Task: estimate the HSE06 result for the (010) Ca2NiCuSn4 surface [#38] (10.9 Å film) (remark: doubtful: it includes the strain energy of another functional's geometry).
Answer: surface energy 0.7 J/m2

Task: estimate the PET-MAD-S 1.6 (machine-learned potential) result for the (010) FrCuAs surface [#12] (8.3 Å film).
Answer: surface energy 0.7 J/m2

Task: estimate the r2SCAN result for the (110) surface of Sr3Al2Ge4 [C2/m] (3.9 Å film).
Answer: surface energy 0.8 J/m2

Task: estimate the WC result for the (0001) Rh2Pt surface [#164] (6.6 Å film) (remark: doubtful: it includes the strain energy of another functional's geometry).
Answer: surface energy 2.6 J/m2

Q: What does PBEsol give for the (100) HfCo2Ga5 surface [#139] (9.8 Å film)?
A: The surface energy is 1.8 J/m2.

Q: What does r2SCAN give for the (100) ZrTa2C surface [#65] (9.6 Å film)?
A: The surface energy is 2.3 J/m2.

Task: estimate the r2SCAN result for the (11-20) YScCSe surface [#186] (5.4 Å film).
Answer: surface energy 1.5 J/m2

Task: estimate the LDA result for the (0001) Ru2IrO6 surface [#164] (8.2 Å film) (remark: doubtful: it includes the strain energy of another functional's geometry).
Answer: surface energy 1.7 J/m2

Q: What does BLYP give for the (110) surface of CdSn3Se4 [P4/mmm] (14.7 Å film) (remark: doubtful: it includes the strain energy of another functional's geometry)?
A: The surface energy is 0.1 J/m2.

Task: estimate the EAM (force field) result for the (0001) surface of Ta4Mo [R-3m] (9.4 Å film).
Answer: surface energy 2.7 J/m2

Q: What does r2SCAN give for the (001) Ti2Sn surface [#139] (18.0 Å film)?
A: The surface energy is 2.8 J/m2.

Task: estimate the HSE06 result for the (11-20) surface of Mn2ZnC [R3m] (8.4 Å film) (remark: doubtful: it includes the strain energy of another functional's geometry).
Answer: surface energy 1.7 J/m2

Q: What does PET-OMAD-S (machine-learned potential) give for the (010) Cd2HgSeTe2 surface [#8] (4.5 Å film)?
A: The surface energy is 0.2 J/m2.

Q: What does r2SCAN give for the (010) Sr2Ir2Sn surface [#15] (9.1 Å film)?
A: The surface energy is 1.1 J/m2.

Q: What does r²SCAN+D3(BJ)+SOC give for the (110) Y3Ru2Au surface [#123] (12.0 Å film)?
A: The surface energy is 1.8 J/m2.

Q: What does PBEsol give for the (0001) surface of CrPd3Cu3 [P63/m] (11.0 Å film) (remark: not the ground state)?
A: The surface energy is 1.6 J/m2.